First-principles data

compound  case  method  remark  result
F-terminated m-HfO2(-111) (18.3 F nm⁻²)  reaction Hf* + 4 F* + 3 H(Me2amd)(g) → Hf vacancy + HfF(Me2amd)3(g) + 3 HF(g) (Me2amd = N,N'-dimethylacetamidinate) at a top Hf atom (originally bonded to already come out onto the surface, 6.3 Å from its site, and has 6 F), after surface restructuring, in a cell of 1.31 nm²  RPBE//r2SCAN+rVV10  r2SCAN+rVV10 missed its lab check on which materials etch; the surface has many rebuilt forms, and lower ones may exist; the surface is metastable, as it has a lower form  overall reaction energy per removed atom 3.43 eV
gaseous FeCp(CO)⁻  triplet, anion of: carbonyl(cyclopentadienyl)iron  ωB97X-D3(BJ)  -  shortest central atom–ligand distance d(Fe–C) 1.753 angstrom; longest center-to-ligand Fe–C distance 2.378 angstrom; C–Fe–Cp bond angle 149 deg